DFT results

According to GGA-PBEsol, hcp Ru Σ7 (21-30)[0001] symmetrical tilt grain boundary with Si impurity (Γ = 1/0.61 atoms/nm²) (remark: the same calculation in r2SCAN missed its lab check) has a segregation energy from a substitutional site in bulk Ru (negative if bound) (most stable site) of -1.42 eV.